## Li7N2Cl (R3m)
r2SCAN results
crystallographic density D_x: 1.64 g cm⁻³
formation energy with respect to competing phases: 53 meV per atom
cohesive energy (E_coh): 2.92 eV/atom

## Ta3WC2As2 (P3m1)
r2SCAN results
crystallographic density D_x: 13.32 g cm⁻³
formation energy with respect to competing phases: 102 meV per atom
cohesive energy (E_coh): 7.04 eV/atom
electronic density of states at the Fermi level N(E_F): 0.41 per eV per atom

## FeRe2O8 (C2/m)
r²SCAN+U+rVV10 results
crystallographic density D_x: 5.82 g cm⁻³
formation energy with respect to competing phases: -26 meV per atom

## NaNbSe2 (P63/mmc)
r²SCAN+rVV10 results
crystallographic density D_x: 5.64 g cm⁻³
formation energy with respect to competing phases: -41 meV per atom
cohesive energy (E_coh): 4.53 eV/atom

## V4Os2BeSi (C2)
r2SCAN results
crystallographic density D_x: 10.31 g cm⁻³
cohesive energy (E_coh): 5.88 eV/atom
electronic density of states at the Fermi level N(E_F): 0.54 per eV per atom

## K3As7 (P-1)
r²SCAN+rVV10 results
crystallographic density D_x: 3.37 g cm⁻³
formation energy with respect to competing phases: 15 meV per atom
cohesive energy (E_coh): 2.85 eV/atom

## BaPaUO6 (P42/mmc)
r²SCAN+U results
crystallographic density D_x: 7.20 g cm⁻³
formation energy with respect to competing phases: 49 meV per atom

## EuBi2S4 (R-3m)
r2SCAN results
crystallographic density D_x: 6.13 g cm⁻³
formation energy with respect to competing phases: 58 meV per atom
cohesive energy (E_coh): 3.61 eV/atom
electronic density of states at the Fermi level N(E_F): 0.25 per eV per atom